With HISS, we obtain for Ir at the Co position in LaCoAl [Pbcm, No. 57] (1 in 8) (remark: doubtful: it relaxed to a cell whose proportions differ from the given one's by over 8%) a density of states within about 0.4 eV of the Fermi level of 0.315 states/eV per atom.
Calculations on Pd5Au2Al [I4/mmm, No. 139] with HSE yield a density of states within about 0.4 eV of the Fermi level of 0.440 states/eV per atom.
With HSE, we obtain for BaMgAg2In [I-4m2] a density of states within about 0.4 eV of the Fermi level of 0.480 states/eV per atom.
Calculations on neutral H at an interstitial site in CaY2Ag6 [P6/mmm, No. 191] (27-atom cell) with r2SCAN+D3(BJ)-ATM yield a density of states within about 0.4 eV of the Fermi level of 0.523 states/eV per atom.
With r2SCAN+rVV10, we obtain for a neutral Se monovacancy (site 3 of 3) in Nb2W2S5Se3 [Cm, No. 8] (24-atom cell) a density of states within about 0.4 eV of the Fermi level of 0.428 states/eV per atom.
Calculations on Sn at the Pd position in CsCl-type PdAl (12.5% Sn) with DFT-LDA yield a density of states within about 0.4 eV of the Fermi level of 0.246 states/eV per atom.
Calculations on Cd at the Zn position in Ba2PtCuZn6 [R-3m, No. 166] (1 in 18) with HISS yield a density of states within about 0.4 eV of the Fermi level of 0.427 states/eV per atom.
Calculations on Sr2Al3Sn [R-3m] with r2SCAN+D3(BJ) yield a density of states within about 0.4 eV of the Fermi level of 0.386 states/eV per atom.
With r²SCAN, we obtain for Cr at the Mo position (15-fold site) in Mo3NiB3 [Cmcm, No. 63] (1 in 18) a density of states within about 0.4 eV of the Fermi level of 0.386 states/eV per atom.
With r²SCAN, we obtain for a neutral C interstitial in MnAl2 [Fddd] (24-atom cell) (remark: doubtful) a density of states within about 0.4 eV of the Fermi level of 0.452 states/eV per atom, a spin polarisation near the Fermi level of -27.54 %, a net spin moment of the cell of 10.8 μB and a largest spin moment on one atom of 2.789 μB.
Calculations on CaYCu2Ge2 [P-3m1, No. 164] with HSE yield a density of states within about 0.4 eV of the Fermi level of 0.359 states/eV per atom.
With HSE06+D3(BJ), we obtain for 1T-ZrTe2 [P-3m1] a density of states within about 0.4 eV of the Fermi level of 0.217 states/eV per atom.
Calculations on Fe at the Ti position (site 1 of 2) in HfTi5Nb2N8 [I4/mmm, No. 139] (10% Fe) with HSE12s (remark: doubtful: the cells may be in different spin or electronic states, so their differences needn't come from the stated change) yield a density of states within about 0.4 eV of the Fermi level of 0.318 states/eV per atom, a spin polarisation near the Fermi level of -3.38 % and a net spin moment of the cell of 3.202 μB.
With r²SCAN, we obtain for Ta at the vanadium position in vanadium aluminum carbide MAX phase (1 in 16) a density of states within about 0.4 eV of the Fermi level of 0.517 states/eV per atom.
With HSE12, we obtain for ZrW6B7 [P-1, No. 2] (close pair) a density of states within about 0.4 eV of the Fermi level of 0.277 states/eV per atom.
Calculations on a neutral Ga antisite on the Sb site (next to 6 Ga) in In2Ga2PSb3 [R-3m, No. 166] (32-atom cell) with DFT-LDA yield a density of states within about 0.4 eV of the Fermi level of 0.469 states/eV per atom.
With r2SCAN+D3(BJ)-ATM, we obtain for a neutral Cu antisite on the Ti site in Ti2Cu3Al3 [Pmmm, No. 47] (32-atom cell) a density of states within about 0.4 eV of the Fermi level of 0.625 states/eV per atom.
With GGA-PBEsol, we obtain for a neutral Rh vacancy (5-fold site) in SrRh2Sn2 [P4/nmm] (30-atom cell) a density of states within about 0.4 eV of the Fermi level of 0.557 states/eV per atom.
With HISS, we obtain for Y3Ag2Ga [C2/m] a density of states within about 0.4 eV of the Fermi level of 0.559 states/eV per atom.
With SOGGA, we obtain for niobium nitride [Pm-3m, No. 221] a density of states within about 0.4 eV of the Fermi level of 0.705 states/eV per atom.
With AM05, we obtain for Sr substituting for Ba in Ba2AuSb [P4/mmm] (6.25% Sr) a density of states within about 0.4 eV of the Fermi level of 0.345 states/eV per atom.
Calculations on W at the Nb position in YNb2Al4 [I4/mmm, No. 139] (1 in 8) with HSE yield a density of states within about 0.4 eV of the Fermi level of 0.329 states/eV per atom.
Calculations on PtZn8 [I4/mmm, No. 139] with DFT-LDA yield a density of states within about 0.4 eV of the Fermi level of 0.273 states/eV per atom.
Calculations on Ni substituting for Cr in CuCr2O4 [Fd-3m] (25% Ni) with r²SCAN (remark: doubtful) yield a density of states within about 0.4 eV of the Fermi level of 0.454 states/eV per atom, a spin polarisation near the Fermi level of 99.35 %, a net spin moment of the cell of 8 μB and a largest spin moment on one atom of 2.368 μB.
Calculations on Lu3Se2S2 [P-1, No. 2] with GGA-PBEsol yield a density of states within about 0.4 eV of the Fermi level of 0.220 states/eV per atom.
With r²SCAN, we obtain for Se at the P position in trimolybdenum phosphide [I-42m, No. 121] (12.5% Se) a density of states within about 0.4 eV of the Fermi level of 0.679 states/eV per atom.
Calculations on a neutral Mo monovacancy (site 2 of 2) in VMo2TaS8 [Pmm2, No. 25] (24-atom cell) with r2SCAN+rVV10 (remark: doubtful: the cell, or its vacuum, may be too small for this result) yield a density of states within about 0.4 eV of the Fermi level of 0.359 states/eV per atom.
With GGA-PBEsol, we obtain for a neutral Ru monovacancy in CaRu2Zn2B [P4/mmm, No. 123] (24-atom cell) a density of states within about 0.4 eV of the Fermi level of 0.628 states/eV per atom.
With HSE, we obtain for Hf3ZrCo4Ni4Zn4 [P-43m] a density of states within about 0.4 eV of the Fermi level of 0.545 states/eV per atom.
With GGA-PBEsol, we obtain for Ti at the Al position in Co2AlSi2 [P-3m1, No. 164] (1 in 6) a density of states within about 0.4 eV of the Fermi level of 0.325 states/eV per atom.
With GGA-PBEsol, we obtain for Nb substituting for Hf (6-fold site) in Hf2Ir [Fd-3m] (1 in 16) a density of states within about 0.4 eV of the Fermi level of 0.909 states/eV per atom.
Calculations on W substituting for Zr in HfZrAl4 [F-43m] (1 in 4) with HSE yield a density of states within about 0.4 eV of the Fermi level of 0.325 states/eV per atom.